Calculated properties

F-43m ZnSe(110) on F-43m GaAs(110) / HSE06 hybrid DFT (remark: this method missed its lab check) / conduction band offset Ec(ZnSe) − Ec(GaAs): 0.00 eV; vs measured: the interface of GaAs with ZnSe: conduction band offset 0.059 eV (in size, 298 K, transverse acoustoelectric voltage spectroscopy)
F-43m AlAs(110) on Fd-3m Ge(110) / HSE06 hybrid DFT (remark: this method missed its lab check) / conduction band offset Ec(AlAs) − Ec(Ge): 0.08 eV; vs measured: the interface of Ge with AlAs: conduction band offset 0.55 eV (AlAs's edge is the higher, 300 K)
cubic InAs(110) covered by cubic GaSb(110) / HSE06 hybrid DFT (remark: this method missed its lab check) / conduction band offset Ec(GaSb) − Ec(InAs): 0.97 eV; vs measured: the interface of InAs with GaSb: conduction band offset 0.88 eV (GaSb's edge is the higher, 300 K)
cubic BeSe(110) covered by tetragonal CuAlS2(110) / r2SCAN+rVV10 with HSE06 band edges (remark: this method missed its lab check) / conduction band offset Ec(CuAlS2) − Ec(BeSe): -0.12 eV
tetragonal CuGaSe2(110) covered by cubic ZnSe(110) / r2SCAN+rVV10 (remark: this method missed its lab check) / conduction band offset Ec(ZnSe) − Ec(CuGaSe2): 0.25 eV
F-43m GaAs(100) on F-43m AlAs(100), fit 2 / r2SCAN+rVV10 with HSE06 band edges (remark: this method missed its lab check) / conduction band offset Ec(GaAs) − Ec(AlAs): -0.06 eV; vs measured: the interface of GaAs with AlAs: conduction band offset 0.29 eV (AlAs's edge is the higher, 300 K)
pyrite-type PtAs2(100) covered by orthorhombic CaNb2O4(100) / r2SCAN+rVV10 with HSE06 band edges / conduction band offset Ec(CaNb2O4) − Ec(PtAs2): 1.49 eV
zinc-blende BeTe(110) covered by cubic GaP(110) / r2SCAN+rVV10 with dielectric-dependent hybrid r2SCAN band edges (remark: this method missed its lab check) / conduction band offset Ec(GaP) − Ec(BeTe): -0.61 eV
cubic InP(110) covered by cubic AlSb(110) / r2SCAN+rVV10 (remark: this method missed its lab check) / conduction band offset Ec(AlSb) − Ec(InP): 0.95 eV
cubic ZnS(100) covered by cubic GaP(100), fit 2 / r2SCAN+rVV10 with dielectric-dependent hybrid r2SCAN band edges (remark: this method missed its lab check) / conduction band offset Ec(GaP) − Ec(ZnS): -0.70 eV
cubic Si(100) covered by cubic Ge(100), fit 2 / HSE06 hybrid DFT (remark: this method missed its lab check) / conduction band offset Ec(Ge) − Ec(Si): 0.30 eV; vs measured: the interface of Si with Ge: conduction band offset 0.23 eV (in size, 298 K, n-Ge on p-Si heterojunction, capacitance-voltage)
cubic AlSb(110) covered by tetragonal CuGaTe2(110) / r2SCAN+rVV10 with dielectric-dependent hybrid r2SCAN band edges (remark: this method missed its lab check) / conduction band offset Ec(CuGaTe2) − Ec(AlSb): -0.35 eV
F-43m BP(110) on F-43m SiC(110) / r2SCAN+rVV10 (remark: this method missed its lab check) / conduction band offset Ec(BP) − Ec(SiC): 1.19 eV
cubic AlP(110) covered by cubic GaP(110) / r2SCAN+rVV10 with HSE06 band edges (remark: this method missed its lab check) / conduction band offset Ec(GaP) − Ec(AlP): 0.62 eV
cubic C(110) covered by cubic BN(110), fit 2 / r2SCAN+rVV10 with dielectric-dependent hybrid r2SCAN band edges (remark: this method missed its lab check) / conduction band offset Ec(BN) − Ec(C): -0.77 eV
F-43m BeTe(110) on I-42d CuInSe2(110) / HSE06 hybrid DFT (remark: this method missed its lab check) / conduction band offset Ec(BeTe) − Ec(CuInSe2): 1.75 eV
rock-salt PbPo(111) covered by cubic Na2S(111) / r2SCAN+rVV10 with HSE06 band edges / conduction band offset Ec(Na2S) − Ec(PbPo): 1.68 eV
F-43m AlSb(110) on F-43m InAs(110) / r2SCAN+rVV10 with HSE06 band edges (remark: this method missed its lab check) / conduction band offset Ec(AlSb) − Ec(InAs): 1.45 eV; vs measured: the interface of AlSb with InAs: conduction band offset 1.35 eV (in size)
cubic InP(110) covered by zinc-blende ZnTe(110) / r2SCAN+rVV10 with dielectric-dependent hybrid r2SCAN band edges (remark: this method missed its lab check) / conduction band offset Ec(ZnTe) − Ec(InP): 0.98 eV
zinc-blende ZnTe(110) covered by cubic CdSe(110) / r2SCAN+rVV10 (remark: this method missed its lab check) / conduction band offset Ec(CdSe) − Ec(ZnTe): -1.50 eV; vs measured: the interface of ZnTe with CdSe: conduction band offset 1.35 eV (ZnTe's edge is the higher, film)
tetragonal CuGaSe2(110) covered by cubic ZnS(110) / r2SCAN+rVV10 (remark: this method missed its lab check) / conduction band offset Ec(ZnS) − Ec(CuGaSe2): 0.74 eV
tetragonal CuGaS2(110) covered by cubic AlP(110) / HSE06 hybrid DFT (remark: this method missed its lab check) / conduction band offset Ec(AlP) − Ec(CuGaS2): -0.02 eV
Fd-3m Si(110) on F-43m GaP(110) / HSE06 hybrid DFT (remark: this method missed its lab check) / conduction band offset Ec(Si) − Ec(GaP): -0.70 eV; vs measured: the interface of Si with GaP: conduction band offset 0.33 eV (GaP's edge is the higher, (110) face, amorphous or crystalline Si on GaP(110), photoemission)
cubic Si(110) covered by tetragonal CuGaSe2(110) / r2SCAN+rVV10 with dielectric-dependent hybrid r2SCAN band edges (remark: this method missed its lab check) / conduction band offset Ec(CuGaSe2) − Ec(Si): -0.10 eV